Simulation summary

According to r²SCAN+SOC, CdS (space group P6_3mc) has a undoped conductivity over relaxation time (c, 900 K) of 0.00034 ×10¹⁸ per Ω m s.
At the HSE06+SOC level, Be2Sn2AsP3 (space group C2) shows a undoped conductivity over relaxation time (best conducting, 900 K) of 0.0013 ×10¹⁸ per Ω m s, a undoped conductivity over relaxation time (second, 900 K) of 0.0012 ×10¹⁸ per Ω m s and a undoped conductivity over relaxation time (third, 900 K) of 0.00048 ×10¹⁸ per Ω m s.
At the r²SCAN+SOC level, SrInAsO (space group P6_3mc) shows a undoped conductivity over relaxation time (600 K) of 9.4e-06 ×10¹⁸ per Ω m s.
According to HSE06+SOC, Ag3InGa2Se6 (space group I-4) has a undoped conductivity over relaxation time (600 K) of 2.7e-05 ×10¹⁸ per Ω m s.
According to DFT-HSE06, ErIr3B2 (space group P6/mmm) has a undoped conductivity over relaxation time (300 K) of 360 ×10¹⁸ per Ω m s, a undoped conductivity over relaxation time (600 K) of 360 ×10¹⁸ per Ω m s and a undoped conductivity over relaxation time (900 K) of 360 ×10¹⁸ per Ω m s.
At the r²SCAN+SOC level, As2Te2S (space group R-3m) (remark: The undoped crystal's own electrons and holes change the coefficient by 10 μV/K or more up to 10¹⁸ per cm³ at 600 K and up to 10¹⁹ at 900 K, and the second set's often at heavier doping and lower temperature too. Those values hang on the gap, and on giving electrons and holes the same relaxation time. r2SCAN usually makes a gap too narrow. HSE06 gives these bands a gap of 0.81 eV) shows a undoped conductivity over relaxation time (300 K) of 2.6e-05 ×10¹⁸ per Ω m s.
According to r²SCAN+SOC, Ba2AgCuS2F2 (space group P-4m2) has a undoped conductivity over relaxation time (900 K) of 5.7e-05 ×10¹⁸ per Ω m s.
According to r²SCAN+SOC, Ta3AlC2 MAX phase (remark: The undoped crystal's own electrons and holes change the coefficient by 10 μV/K or more up to 10²⁰ per cm³ at 300 K, up to 10²¹ at 600 K and up to 10²¹ at 900 K, and the second set's often at heavier doping and lower temperature too. Those values, of which some even have their sign reversed, hang on the overlap, and on giving electrons and holes the same relaxation time. r2SCAN can close a real gap. HSE06 gives these bands no gap) has a undoped conductivity over relaxation time (c, 300 K) of 28 ×10¹⁸ per Ω m s, a undoped conductivity over relaxation time (c, 600 K) of 36 ×10¹⁸ per Ω m s and a undoped conductivity over relaxation time (c, 900 K) of 45 ×10¹⁸ per Ω m s.
At the HSE06+SOC level, Sr5Bi2OS (space group P4/mmm) shows a undoped conductivity over relaxation time (600 K) of 0.00055 ×10¹⁸ per Ω m s and a undoped conductivity over relaxation time (900 K) of 0.018 ×10¹⁸ per Ω m s.
According to r²SCAN+SOC, Be5Te3Se2 (space group I-4m2) has a undoped conductivity over relaxation time (900 K) of 1.2e-05 ×10¹⁸ per Ω m s.
At the HSE06+SOC level, Sr3Te2S (space group P-3m1) shows a undoped conductivity over relaxation time (a, 900 K) of 1.3e-05 ×10¹⁸ per Ω m s and a undoped conductivity over relaxation time (c, 900 K) of 8.5e-06 ×10¹⁸ per Ω m s.
According to r²SCAN+SOC, Sr5Ge2N6 (space group C2/c) has a undoped conductivity over relaxation time (900 K) of 7.9e-05 ×10¹⁸ per Ω m s.
At the HSE06+SOC level, Hg2GeSiAs4 (space group I-4) shows a undoped conductivity over relaxation time (300 K) of 0.069 ×10¹⁸ per Ω m s, a undoped conductivity over relaxation time (600 K) of 0.48 ×10¹⁸ per Ω m s and a undoped conductivity over relaxation time (900 K) of 1.2 ×10¹⁸ per Ω m s.
According to HSE06+SOC, Sb4SiTe7 (space group P-3m1) has a undoped conductivity over relaxation time (900 K) of 2.6 ×10¹⁸ per Ω m s.
At the HSE06+SOC level, Sb2S3 (space group R-3m) shows a undoped conductivity over relaxation time (a, 300 K) of 2.2e-06 ×10¹⁸ per Ω m s and a undoped conductivity over relaxation time (c, 300 K) of 7.5e-07 ×10¹⁸ per Ω m s.
According to HSE06+SOC, CdO (space group P3m1) has a undoped conductivity over relaxation time (a, 600 K) of 0.00026 ×10¹⁸ per Ω m s, a undoped conductivity over relaxation time (a, 900 K) of 0.014 ×10¹⁸ per Ω m s, a undoped conductivity over relaxation time (c, 600 K) of 0.00024 ×10¹⁸ per Ω m s and a undoped conductivity over relaxation time (c, 900 K) of 0.013 ×10¹⁸ per Ω m s.
At the r²SCAN+SOC level, HfTe5 (space group Cmcm) (remark: The undoped crystal's own electrons and holes change the coefficient by 10 μV/K or more up to 10¹⁹ per cm³ at 300 K, up to 10²⁰ at 600 K and up to 10²⁰ at 900 K, and the second set's often at heavier doping and lower temperature too. Those values, of which some even have their sign reversed, hang on the overlap, and on giving electrons and holes the same relaxation time. r2SCAN can close a real gap. HSE06 gives these bands a gap of 0.06 eV) shows a undoped conductivity over relaxation time (600 K) of 11 ×10¹⁸ per Ω m s and a undoped conductivity over relaxation time (900 K) of 23 ×10¹⁸ per Ω m s.
At the r²SCAN+SOC level, Ge4As2Te7 (space group R-3m) (remark: The undoped crystal's own electrons and holes change the coefficient by 10 μV/K or more up to 10¹⁸ per cm³ at 300 K, up to 10¹⁹ at 600 K and up to 10²⁰ at 900 K, and the second set's often at heavier doping and lower temperature too. Those values hang on the gap, and on giving electrons and holes the same relaxation time. r2SCAN can close a real gap) shows a undoped conductivity over relaxation time (a, 600 K) of 4.5 ×10¹⁸ per Ω m s, a undoped conductivity over relaxation time (a, 900 K) of 10 ×10¹⁸ per Ω m s and a undoped conductivity over relaxation time (c, 600 K) of 1.0 ×10¹⁸ per Ω m s.
At the HSE06+SOC level, TiFe4Si3 (space group P4/mmm) shows a undoped conductivity over relaxation time (600 K) of 0.00042 ×10¹⁸ per Ω m s and a undoped conductivity over relaxation time (900 K) of 0.031 ×10¹⁸ per Ω m s.
At the r²SCAN+SOC level, ZrSe2 (space group P6_3mc) (remark: The undoped crystal's own electrons and holes change the coefficient by 10 μV/K or more up to 10¹⁸ per cm³ at 600 K and up to 10¹⁹ at 900 K, and the second set's often at heavier doping and lower temperature too. Those values hang on the gap, and on giving electrons and holes the same relaxation time. r2SCAN usually makes a gap too narrow. HSE06 gives these bands a gap of 0.92 eV) shows a undoped conductivity over relaxation time (a, 300 K) of 5.6e-05 ×10¹⁸ per Ω m s and a undoped conductivity over relaxation time (c, 300 K) of 1.6e-05 ×10¹⁸ per Ω m s.
According to r²SCAN+SOC, Sb2TeSe2 (space group R-3m) (remark: The undoped crystal's own electrons and holes change the coefficient by 10 μV/K or more up to 10¹⁹ per cm³ at 600 K and up to 10²⁰ at 900 K, and the second set's often at heavier doping and lower temperature too. Those values, of which some even have their sign reversed, hang on the gap, and on giving electrons and holes the same relaxation time. r2SCAN usually makes a gap too narrow. HSE06 gives these bands a gap of 0.50 eV) has a undoped conductivity over relaxation time (a, 600 K) of 0.23 ×10¹⁸ per Ω m s, a undoped conductivity over relaxation time (a, 900 K) of 1.6 ×10¹⁸ per Ω m s, a undoped conductivity over relaxation time (c, 300 K) of 0.00040 ×10¹⁸ per Ω m s, a undoped conductivity over relaxation time (c, 600 K) of 0.086 ×10¹⁸ per Ω m s and a undoped conductivity over relaxation time (c, 900 K) of 0.71 ×10¹⁸ per Ω m s.
According to r²SCAN+SOC, SnN2S2 (space group C2/m) has a undoped conductivity over relaxation time (900 K) of 0.00016 ×10¹⁸ per Ω m s.
According to r²SCAN+SOC, SnSb2Te4 (space group R-3m) (remark: The undoped crystal's own electrons and holes change the coefficient by 10 μV/K or more up to 10¹⁸ per cm³ at 300 K, up to 10¹⁹ at 600 K and up to 10²⁰ at 900 K, and the second set's often at heavier doping and lower temperature too. Those values hang on the gap, and on giving electrons and holes the same relaxation time. r2SCAN usually makes a gap too narrow. HSE06 gives these bands a gap of 0.12 eV) has a undoped conductivity over relaxation time (300 K) of 0.25 ×10¹⁸ per Ω m s, a undoped conductivity over relaxation time (600 K) of 1.6 ×10¹⁸ per Ω m s and a undoped conductivity over relaxation time (900 K) of 4.8 ×10¹⁸ per Ω m s.
According to HSE06+SOC, CaAgSeF (space group P4/nmm) has a undoped conductivity over relaxation time (a, 900 K) of 4.3e-05 ×10¹⁸ per Ω m s and a undoped conductivity over relaxation time (c, 900 K) of 2.1e-05 ×10¹⁸ per Ω m s.
At the HSE06+SOC level, CdC6O4Cl2·3H2O (space group C2/c) shows a undoped conductivity over relaxation time (best conducting, 900 K) of 2e-05 ×10¹⁸ per Ω m s, a undoped conductivity over relaxation time (second, 900 K) of 1.1e-05 ×10¹⁸ per Ω m s and a undoped conductivity over relaxation time (third, 900 K) of 8.6e-06 ×10¹⁸ per Ω m s.
According to HSE06+SOC, Ga2MoO6 (space group P4_2/mnm) has a undoped conductivity over relaxation time (a, 900 K) of 1.6e-05 ×10¹⁸ per Ω m s and a undoped conductivity over relaxation time (c, 900 K) of 3.7e-05 ×10¹⁸ per Ω m s.
At the r²SCAN+SOC level, KHC3O2 (space group P2_1/c) (remark: The holes are so heavy that they may hop rather than move in bands, which the calculation assumes) shows a undoped conductivity over relaxation time (best conducting, 900 K) of 3.2e-05 ×10¹⁸ per Ω m s and a undoped conductivity over relaxation time (second, 900 K) of 1.9e-05 ×10¹⁸ per Ω m s.
At the HSE06+SOC level, γ-In2Se3 (space group P61) shows a undoped conductivity over relaxation time (a, 900 K) of 6.2e-05 ×10¹⁸ per Ω m s and a undoped conductivity over relaxation time (c, 900 K) of 5.1e-05 ×10¹⁸ per Ω m s.
According to r²SCAN+SOC, LaYCu2O2S2 (space group P4mm) has a undoped conductivity over relaxation time (a, 900 K) of 7e-05 ×10¹⁸ per Ω m s and a undoped conductivity over relaxation time (c, 900 K) of 1.6e-05 ×10¹⁸ per Ω m s.
According to r²SCAN+SOC, Bi4Te3Se3 (space group R3m) (remark: The undoped crystal's own electrons and holes change the coefficient by 10 μV/K or more up to 10¹⁹ per cm³ at 300 K, up to 10²⁰ at 600 K and up to 10²⁰ at 900 K, and the second set's often at heavier doping and lower temperature too. Those values hang on the gap, and on giving electrons and holes the same relaxation time. r2SCAN usually makes a gap too narrow. HSE06 gives these bands a gap of 0.17 eV) has a undoped conductivity over relaxation time (300 K) of 0.17 ×10¹⁸ per Ω m s.
According to HSE06+SOC, BaIn2As2 (space group P2/m) has a undoped conductivity over relaxation time (best conducting, 300 K) of 2.9e-06 ×10¹⁸ per Ω m s and a undoped conductivity over relaxation time (second, 300 K) of 2.3e-06 ×10¹⁸ per Ω m s.
At the HSE06+SOC level, BaAuTeF (space group P4/nmm) shows a undoped conductivity over relaxation time (600 K) of 1.4e-05 ×10¹⁸ per Ω m s.